Simulation summary

1. 19H-SiC, -1.2% biaxial strain parallel to (0001): GFN1-xTB (tight binding) CBM effective mass 0.60 m_e [observed: unstrained SiC (α, P63mc): electron mass 0.6 m_e (averaged effective mass)]
2. YScGaN3 (I4mm): optB86b-vdW (remark: doubtful) CBM effective mass 0.28 m_e